{"compound": "YTi2N3", "space_group": "P-3m1", "system": "on the lattice of YZr2N3", "method": "rev-vdW-DF2", "density of states within about 0.2 eV of the Fermi level [states/eV per atom]": 0.421}
{"compound": "Ag2ZnGeTe4", "space_group": "I-4", "method": "r2SCAN meta-GGA", "remark": "without LO-TO splitting", "top optical phonon [cm-1]": 214}
{"compound": "SrMgAu2In2", "space_group": "P-3m1", "method": "OFR2", "density of states within about 0.2 eV of the Fermi level [states/eV per atom]": 0.382}
{"compound": "NiAu5", "space_group": "Cmmm", "method": "EAM (force field)", "shear modulus (Hill average) [GPa]": 34.37, "Young's modulus (Hill average) [GPa]": 96.50, "Poisson's ratio (Hill average)": 0.404, "longitudinal speed of sound in a polycrystal [km/s]": 3.442, "transverse speed of sound in a polycrystal [km/s]": 1.383, "elastic Debye temperature [K]": 184.8}
{"compound": "ordered LiCl0.5Br0.5", "space_group": "P-4m2", "system": "at 0.5 GPa", "method": "DFT (PBEsol)", "volume [Å³/atom]": 21.8}
{"compound": "LiCuIn2TeSe3", "space_group": "Cm", "method": "PBEsol+U", "remark": "doubtful: it includes the strain energy of another functional's geometry", "energy of mixing from LiCuIn2Te4 and LiCuIn2Se4 in the I-42m structure [meV/atom]": 6.479}
{"compound": "ZrMo2N3", "space_group": "P-6m2", "method": "WC", "volume [Å³/atom]": 10.6}
{"compound": "Fe2Co3Sn", "space_group": "P-3m1", "method": "HSEsol", "calculated band gap [eV]": 0.00}